DFT results

the gas-phase dissociative ionization e⁻ + TiCl3(NEtMe) → TiCl3⁺ + NEtMe + 2 e⁻ by PBE0-D3(BJ)//ωB97X-D3(BJ) (remark: not checked against measurements) -> thermochemical threshold Eth(0 K) 11.97 eV
gas-phase dissociative ionization e⁻ + MoOCl(NEtMe) → MoOCl⁺ + NEtMe + 2 e⁻ by B2GP-PLYP-D3(BJ)//ωB97X-D3(BJ) (remark: not checked against measurements; a ground state's spin is unsure) -> thermochemical threshold Eth(0 K) 11.72 eV
reaction RuF2(CO)(g) + e⁻ → RuF(CO)(g) + F⁻(g) by CCSD(T)//ωB97X-D3(BJ) (remark: not checked against measurements) -> thermochemical threshold Eth(0 K) 0.87 eV
gas-phase ion-pair formation e⁻ + Al(vinyl)3 → Al(vinyl)2⁺ + C2H3⁻ + e⁻ by PBE0-D3(BJ)//ωB97X-D3(BJ) (remark: not checked against measurements) -> thermochemical threshold Eth(0 K) 9.56 eV
dissociative electron ionisation of an isolated InF2(OH) molecule giving neutral InF(OH), F⁺ and 2 outgoing electrons by CCSD(T)//ωB97X-D3(BJ) (remark: not checked against measurements) -> thermochemical threshold Eth(0 K) 21.86 eV
gas-phase ion-pair formation e⁻ + Zr(MeCp)2(OMe) → Zr(MeCp)(OMe)⁺ + MeCp⁻ + e⁻ by r2SCAN-D4//ωB97X-D3(BJ) (remark: not checked against measurements) -> thermochemical threshold Eth(0 K) 8.37 eV
gas-phase ion-pair formation e⁻ + SiMe2Br → SiMe2⁺ + Br⁻ + e⁻ by B2GP-PLYP-D3(BJ)//ωB97X-D3(BJ) (remark: not checked against measurements) -> thermochemical threshold Eth(0 K) 7.55 eV
reaction TaFCl3(g) + e⁻ → TaCl3(g) + F⁻(g) by B2GP-PLYP-D3(BJ)//ωB97X-D3(BJ) (remark: not checked against measurements; a ground state's spin is unsure) -> thermochemical threshold Eth(0 K) 2.51 eV
the gas-phase ion-pair formation e⁻ + Cu(CO) → Cu⁻ + CO⁺ + e⁻ by ωB97M-V//ωB97X-D3(BJ) (remark: not checked against measurements) -> thermochemical threshold Eth(0 K) 13.45 eV
gas-phase dissociative ionization e⁻ + GaH(OtBu) → Ga(OtBu)⁺ + H + 2 e⁻ by ωB97M-V//ωB97X-D3(BJ) (remark: not checked against measurements) -> thermochemical threshold Eth(0 K) 9.78 eV
gas-phase dissociative ionization e⁻ + GeH3(SMe) → GeH3⁺ + SMe + 2 e⁻ by r2SCAN-D4//ωB97X-D3(BJ) (remark: not checked against measurements) -> thermochemical threshold Eth(0 K) 11.16 eV
reaction COCl2(g) + e⁻ → CCl2⁺(g) + O(g) + 2e⁻ by r2SCAN-D4//ωB97X-D3(BJ) (remark: not checked against measurements) -> thermochemical threshold Eth(0 K) 16.22 eV
gas-phase dissociative ionization e⁻ + Ru(EtCp)(CO)2 → Ru(CO)2 + EtCp⁺ + 2 e⁻ by r2SCAN-D4//ωB97X-D3(BJ) (remark: not checked against measurements; a ground state's spin is unsure) -> thermochemical threshold Eth(0 K) 11.79 eV
gas-phase dissociative ionization e⁻ + GaCpMe → GaMe + Cp⁺ + 2 e⁻ by CCSD(T)//ωB97X-D3(BJ) (remark: not checked against measurements) -> thermochemical threshold Eth(0 K) 9.63 eV
dissociative electron attachment to gas-phase In(O2CH)2 forming O2CH⁻ and In(O2CH) by r2SCAN-D4//ωB97X-D3(BJ) (remark: not checked against measurements) -> thermochemical threshold Eth(0 K) -1.06 eV
gas-phase dissociative electron attachment e⁻ + CF2=CFCH=CH2 → CH2CCFCF2 + H⁻, parent molecule: 1,1,2-trifluoro-1,3-butadiene by B2GP-PLYP-D3(BJ)//ωB97X-D3(BJ) (remark: not checked against measurements) -> thermochemical threshold Eth(0 K) 3.95 eV
gas-phase dissociative ionization e⁻ + Zr(NH2)2(NMe2)2 → Zr(NH2)(NMe2)2⁺ + NH2 + 2 e⁻ by r2SCAN-D4//ωB97X-D3(BJ) (remark: not checked against measurements) -> thermochemical threshold Eth(0 K) 9.38 eV
reaction ZrBr3(g) + e⁻ → ZrBr2⁺(g) + Br(g) + 2e⁻ by CCSD(T)//ωB97X-D3(BJ) (remark: not checked against measurements) -> thermochemical threshold Eth(0 K) 11.75 eV
gas-phase dissociative electron attachment e⁻ + GaMe2(Me-amd) → GaMe2 + Me-amd⁻, Me-amd: N,N'-dimethylacetamidinato by ωB97M-V//ωB97X-D3(BJ) (remark: not checked against measurements) -> thermochemical threshold Eth(0 K) 2.46 eV
dissociative electron attachment to gas-phase Al(CF3)Cl2 forming CF3⁻ and AlCl2 by CCSD(T)//ωB97X-D3(BJ) (remark: not checked against measurements) -> thermochemical threshold Eth(0 K) 1.54 eV
the gas-phase dissociative electron attachment e⁻ + TiCp2Me2 → TiCp2Me⁻ + CH3 by r2SCAN-D4//ωB97X-D3(BJ) (remark: not checked against measurements) -> thermochemical threshold Eth(0 K) 1.28 eV
dissociative (e,2e) ionization of gas-phase As(OH)3 to OH⁺ and neutral As(OH)2 by CCSD(T)//ωB97X-D3(BJ) (remark: not checked against measurements) -> thermochemical threshold Eth(0 K) 16.89 eV
dissociative electron ionisation of an isolated CoF(CO)2 molecule giving neutral Co(CO)2, F⁺ and 2 outgoing electrons by CCSD(T)//ωB97X-D3(BJ) (remark: not checked against measurements) -> thermochemical threshold Eth(0 K) 21.82 eV
gas-phase negative ion formation via e⁻ + WH2 → WH⁻ + H by r2SCAN-D4//ωB97X-D3(BJ) (remark: not checked against measurements) -> thermochemical threshold Eth(0 K) 2.09 eV
gas-phase dissociative electron attachment e⁻ + butyrolactone → C4H5O2 (SMILES O=C1[CH]CCO1) + H⁻, parent molecule: γ-butyrolactone by PBE0-D3(BJ)//ωB97X-D3(BJ) (remark: not checked against measurements) -> thermochemical threshold Eth(0 K) 3.26 eV
reaction TeHBr(g) + e⁻ → TeH⁺(g) + Br(g) + 2e⁻ by B2GP-PLYP-D3(BJ)//ωB97X-D3(BJ) (remark: not checked against measurements) -> thermochemical threshold Eth(0 K) 10.97 eV
gas-phase dissociative ionization e⁻ + SiH2(NEt2) → SiH(NEt2) + H⁺ + 2 e⁻ by B2GP-PLYP-D3(BJ)//ωB97X-D3(BJ) (remark: not checked against measurements) -> thermochemical threshold Eth(0 K) 15.70 eV
the gas-phase dissociative ionization e⁻ + MoF(OH) → MoF⁺ + OH + 2 e⁻ by ωB97M-V//ωB97X-D3(BJ) (remark: not checked against measurements) -> thermochemical threshold Eth(0 K) 12.03 eV
reaction AsFBr2(g) + e⁻ → AsFBr⁺(g) + Br(g) + 2e⁻ by CCSD(T)//ωB97X-D3(BJ) (remark: not checked against measurements) -> thermochemical threshold Eth(0 K) 11.29 eV
gas-phase ion-pair formation e⁻ + TeH(OSiMe3) → TeH⁻ + OSiMe3⁺ (rearranged) + e⁻ by CCSD(T)//ωB97X-D3(BJ) (remark: not checked against measurements) -> thermochemical threshold Eth(0 K) 6.73 eV
the gas-phase dissociative electron attachment e⁻ + SnOBr2 → SnBr2⁻ + O by r2SCAN-D4//ωB97X-D3(BJ) (remark: not checked against measurements) -> thermochemical threshold Eth(0 K) 0.78 eV
gas-phase ion-pair formation e⁻ + RhCp(CO)(CNMe) → RhCp(CO)⁺ + CNMe⁻ (as loosely held pieces) + e⁻, CNMe: methyl isocyanide by r2SCAN-D4//ωB97X-D3(BJ) (remark: not checked against measurements) -> thermochemical threshold Eth(0 K) 9.50 eV